Calculated properties

amorphous mixed oxide of indium, gallium and zinc in the atomic proportions 2:1:1, O atom (bonded to 2 In and 2 Zn; 3.12 Å from the defect) at interstitial H (charge -1; as H on metal; nearest metals In at 1.8 Å, In at 2.3 Å, Zn at 2.4 Å, Zn at 3.0 Å and Zn at 3.1 Å)
functional: r²SCAN
remark: not checked against measurements; a learned potential made the glass; usually not the lowest form at this charge; without the cell's charged background, about 0.2 eV higher per unit of positive charge; with the core hole its sign may differ
initial-state ΔBE(O 1s) vs. the O mean in the defect-free film: 0.21 eV
initial-state O 1s core-level binding energy shift relative to the same atom in the defect-free structure: -0.10 eV

a regular In-O bond near the interface of amorphous SiO2 on amorphous InGaZnO4, 1.8 Å into the amorphous InGaZnO4 from interface 1, total charge 0, reaction: among the atoms of In-O + HF, a step that breaks In-O, In-O, Zn-O, Zn-F, Zn-O and O-H and forms In-O, In-F, Zn-O, Zn-O and O-H
functional: RPBE
remark: one path at one site in one model; a more direct path may be much lower; may include a change elsewhere in the stack; not checked against measurements
forward activation energy: 0.98 eV
back-reaction barrier, Eb,rev: 1.19 eV

the gas-phase dissociative ionization e⁻ + Si(OtBu) → Si + OtBu⁺ (rearranged) + 2 e⁻
functional: ωB97M-V//ωB97X-D3(BJ)
remark: not checked against measurements
thermodynamic threshold energy at 0 K: 10.45 eV

MgO in Fm-3m, F on O's site
functional: r²SCAN with HSE06 band edges
remark: a further charge may be stable; this method missed its lab check
highest stable charge q: 1 e
minimum stable charge q_min: 0.00 e

interstitial N2 in a-InGaZnO4 (cooling rate 3 K/ps), EF = E_CBM, with respect to N2(g), site bordering a void, geometry at charge 0: N2 molecule, both N atoms without metal bonds
functional: r²SCAN
remark: a learned potential made the glass; not checked against measurements; without dispersion; one site in one model
formation energy in charge state 0: 0.76 eV

zinc-blende BP in F-43m, Sb on B's site, charge +2, no free-carrier scattering
functional: r²SCAN + T-matrix and Boltzmann transport
remark: this method missed its lab check on dopants that give free carriers
κL at 300 K with 1 × 10¹⁷ defects/cm³: 465 W m⁻¹ K⁻¹
kL (300 K, defect conc. 1e18 cm⁻³): 423 W m⁻¹ K⁻¹
lattice thermal conductivity (LTC) with 1 × 10^19 defects/cm^3 at T = 300 K: 308 W m⁻¹ K⁻¹
lattice thermal conductivity κL (300 K, 1e20 defects/cm³): 136 W m⁻¹ K⁻¹
lattice thermal conductivity at 300 K for a defect concentration of 1 × 10²¹ cm⁻³: 39.0 W m⁻¹ K⁻¹

step NH3* + F* → NH2* + HF* on the Al-terminated (001) facet of the θ phase of CuAl2
functional: optB88-vdW//rev-vdW-DF2
remark: the same calculation in rev-vdW-DF2 missed its lab check
reaction barrier referenced to the separately adsorbed reactants: 1.71 eV

the gas-phase dissociative ionization e⁻ + HfF4(AsH3) → HfF4 + AsH3⁺ + 2 e⁻
functional: r²SCAN-D4//ωB97X-D3(BJ)
remark: not checked against measurements
thermodynamic threshold energy at 0 K: 10.02 eV

a 5-layer stack of MoS2 in AbA BaB AcA BaB AbA stacking, sites lettered from the bottom, anions in capitals
functional: r²SCAN+rVV10
interlayer spacing between layers 1 and 2 from the bottom (nearest atomic planes): 3.120 Å
interlayer spacing between layers 2 and 3 from the bottom (nearest atomic planes): 3.090 Å
interlayer spacing between layers 3 and 4 from the bottom (nearest atomic planes): 3.090 Å
interlayer spacing between layers 4 and 5 from the bottom (nearest atomic planes): 3.120 Å

reaction N2* → 2 N* on Co/Si-terminated CoSi(100) precovered with 15.4 Si per nm², A = 1.17 nm²
functional: RPBE//rev-vdW-DF2
remark: not checked against measurements; the surface itself rearranges
reaction energy at infinite separation of the adsorbed species: -1.79 eV

ordered Ga0.125Al0.875N in #8, point defect Mo(Ga), ordered phase of the alloy
functional: r²SCAN with HSE06 band edges
highest stable charge q: 3 e

Pd in place of one Mo atom 3.1 Å below the Si-terminated tetragonal MoSi2(112) surface
functional: BEEF-vdW on rescaled rev-vdW-DF2 geometries
remark: the same calculation in rev-vdW-DF2 missed its lab check on pure metals
substitution energy E_sub (Pd on the Mo site, elemental solid reference states): 1.33 eV
ΔE_seg (this site minus the equivalent site at 5.0 Å depth): -0.49 eV